First-principles data

rhombohedral RbTlPb<sub>2</sub>I<sub>6</sub> (space group R3)
functional: r2SCAN+rVV10
⟨q<sub>Bader</sub>⟩(Rb): 0.85 e
⟨q<sub>Bader</sub>⟩(Tl): 0.63 e
⟨q<sub>Bader</sub>⟩(Pb): 1.02 e
⟨q<sub>Bader</sub>⟩(I): -0.59 e

monoclinic YAg<sub>3</sub>Ga<sub>3</sub> (space group P2<sub>1</sub>/m)
functional: r2SCAN
⟨q<sub>Bader</sub>⟩(Y): 1.64 e
⟨q<sub>Bader</sub>⟩(Ag): -0.33 e
⟨q<sub>Bader</sub>⟩(Ga): -0.22 e

tetragonal HfTiZn<sub>2</sub> (space group P4/mmm)
functional: r2SCAN
⟨q<sub>Bader</sub>⟩(Hf): 1.04 e
⟨q<sub>Bader</sub>⟩(Ti): 1.09 e
⟨q<sub>Bader</sub>⟩(Zn): -1.06 e

TiNi2Cu (space group I4/mmm)
functional: r2SCAN
⟨q<sub>Bader</sub>⟩(Ti): 1.44 e
⟨q<sub>Bader</sub>⟩(Ni): -0.54 e
⟨q<sub>Bader</sub>⟩(Cu): -0.36 e

triclinic C<sub>18</sub>H<sub>20</sub>CuN<sub>2</sub>O<sub>4</sub> (space group P-1)
functional: r2SCAN+rVV10
⟨q<sub>Bader</sub>⟩(N): -0.71 e
⟨q<sub>Bader</sub>⟩(H): 0.10 e
⟨q<sub>Bader</sub>⟩(Cu): 1.14 e
⟨q<sub>Bader</sub>⟩(C): 0.12 e
⟨q<sub>Bader</sub>⟩(O): -1.00 e

trigonal CsK<sub>3</sub>Na<sub>8</sub> (space group P3m1)
functional: r2SCAN
⟨q<sub>Bader</sub>⟩(Cs): 0.48 e
⟨q<sub>Bader</sub>⟩(K): 0.61 e

tetragonal CaY<sub>2</sub>GaO (space group P4/mmm)
functional: r2SCAN
⟨q<sub>Bader</sub>⟩(Ca): 1.24 e
⟨q<sub>Bader</sub>⟩(Y): 1.38 e
⟨q<sub>Bader</sub>⟩(Ga): -2.43 e
⟨q<sub>Bader</sub>⟩(O): -1.58 e

orthorhombic dichromium boride (space group Pnma)
functional: r2SCAN
⟨q<sub>Bader</sub>⟩(Cr): 0.61 e
⟨q<sub>Bader</sub>⟩(B): -1.21 e

delafossite silver cobaltite (space group R-3m)
functional: r2SCAN+U
⟨q<sub>Bader</sub>⟩(Ag): 0.52 e
⟨q<sub>Bader</sub>⟩(Co): 1.51 e
⟨q<sub>Bader</sub>⟩(O): -1.02 e

Ti4Ir7Sn6 (space group Im-3m)
functional: r2SCAN
⟨q<sub>Bader</sub>⟩(Ti): 1.48 e
⟨q<sub>Bader</sub>⟩(Ir): -1.22 e
⟨q<sub>Bader</sub>⟩(Sn): 0.44 e

Co5NiGa6 (space group Cmmm)
functional: r2SCAN
⟨q<sub>Bader</sub>⟩(Co): -0.31 e
⟨q<sub>Bader</sub>⟩(Ni): -0.38 e
⟨q<sub>Bader</sub>⟩(Ga): 0.32 e

LiInI4 (space group P21/c)
functional: r2SCAN+rVV10
⟨q<sub>Bader</sub>⟩(Li): 0.91 e
⟨q<sub>Bader</sub>⟩(In): 1.15 e
⟨q<sub>Bader</sub>⟩(I): -0.51 e

monoclinic Ca<sub>3</sub>Ni<sub>2</sub>Si<sub>4</sub> (space group C2/m)
functional: r2SCAN
⟨q<sub>Bader</sub>⟩(Ca): 1.41 e
⟨q<sub>Bader</sub>⟩(Ni): -0.97 e
⟨q<sub>Bader</sub>⟩(Si): -0.57 e

orthorhombic TmPtGe (space group Pnma)
functional: r2SCAN
⟨q<sub>Bader</sub>⟩(Tm): 1.72 e
⟨q<sub>Bader</sub>⟩(Pt): -1.54 e
⟨q<sub>Bader</sub>⟩(Ge): -0.18 e

tetragonal HoTiGe (space group P4/nmm)
functional: r2SCAN
⟨q<sub>Bader</sub>⟩(Ho): 1.41 e
⟨q<sub>Bader</sub>⟩(Ti): 0.76 e
⟨q<sub>Bader</sub>⟩(Ge): -2.17 e

triclinic C<sub>14</sub>H<sub>32</sub>N<sub>2</sub>O<sub>8</sub>P<sub>2</sub> (space group P-1)
functional: r2SCAN+rVV10
⟨q<sub>Bader</sub>⟩(C): 0.58 e
⟨q<sub>Bader</sub>⟩(H): 0.02 e
⟨q<sub>Bader</sub>⟩(P): 1.49 e
⟨q<sub>Bader</sub>⟩(O): -1.16 e
⟨q<sub>Bader</sub>⟩(N): -1.33 e

Sr3Pt7Si2 (space group R-3m)
functional: r2SCAN
⟨q<sub>Bader</sub>⟩(Sr): 1.40 e
⟨q<sub>Bader</sub>⟩(Pt): -1.01 e
⟨q<sub>Bader</sub>⟩(Si): 1.45 e

tetragonal Rb<sub>2</sub>TeCl<sub>2</sub>F<sub>4</sub> (space group I4/mmm)
functional: r2SCAN+rVV10
⟨q<sub>Bader</sub>⟩(Rb): 0.91 e
⟨q<sub>Bader</sub>⟩(Te): 2.47 e
⟨q<sub>Bader</sub>⟩(Cl): -0.63 e
⟨q<sub>Bader</sub>⟩(F): -0.76 e

rhombohedral La<sub>2</sub>CoGeO<sub>6</sub> (space group R-3)
functional: r2SCAN+U
⟨q<sub>Bader</sub>⟩(La): 2.16 e
⟨q<sub>Bader</sub>⟩(Co): 1.40 e
⟨q<sub>Bader</sub>⟩(Ge): 2.51 e
⟨q<sub>Bader</sub>⟩(O): -1.37 e

monoclinic Hf<sub>2</sub>Ni<sub>2</sub>Cu<sub>3</sub> (space group C2/m)
functional: r2SCAN
⟨q<sub>Bader</sub>⟩(Hf): 1.60 e
⟨q<sub>Bader</sub>⟩(Ni): -0.89 e
⟨q<sub>Bader</sub>⟩(Cu): -0.47 e

BaB2O4 (space group Pbcn)
functional: r2SCAN
⟨q<sub>Bader</sub>⟩(Ba): 1.67 e
⟨q<sub>Bader</sub>⟩(B): 2.42 e
⟨q<sub>Bader</sub>⟩(O): -1.63 e

tetragonal Sc<sub>5</sub>Co<sub>2</sub>PdIn<sub>2</sub> (space group P4/mbm)
functional: r2SCAN
⟨q<sub>Bader</sub>⟩(Sc): 1.41 e
⟨q<sub>Bader</sub>⟩(Co): -1.69 e
⟨q<sub>Bader</sub>⟩(Pd): -1.91 e
⟨q<sub>Bader</sub>⟩(In): -0.88 e

monoclinic CaYF<sub>5</sub> (space group C2/c)
functional: r2SCAN
⟨q<sub>Bader</sub>⟩(Ca): 1.73 e
⟨q<sub>Bader</sub>⟩(Y): 2.39 e
⟨q<sub>Bader</sub>⟩(F): -0.82 e

Re3Se4Br (space group P21/c)
functional: r2SCAN
⟨q<sub>Bader</sub>⟩(Re): 0.76 e
⟨q<sub>Bader</sub>⟩(Se): -0.45 e
⟨q<sub>Bader</sub>⟩(Br): -0.48 e